First-principles data

## a-In-Ga-O (cation ratio In:Ga = 1:1), O atom (bonded to 1 In and 2 Ga; 2.36 Å from the defect) at an O vacancy holding one H (charge +1; as H on metal; the missing O was bonded to 2 In and 2 Ga; nearest metals Ga at 1.6 Å, In at 2.2 Å, In at 2.3 Å, Ga at 2.6 Å and Ga at 3.6 Å)
LAK on r2SCAN geometries results
remark: such values missed their lab check; a learned potential made the glass
¹⁷O C_Q: 5.11 MHz

## amorphous mixed oxide of indium, gallium and zinc in the atomic proportions 1:1:4, O atom (bonded to 4 Zn; 3.55 Å from the defect) at an O vacancy (charge +2; the missing O was bonded to 1 Ga and 2 Zn; nearest metals Zn at 2.1 Å, Zn at 2.3 Å, Ga at 2.9 Å, Zn at 3.1 Å and Zn at 3.2 Å)
LAK on r2SCAN geometries results
remark: such values missed their lab check; a learned potential made the glass
¹⁷O C_Q: 1.11 MHz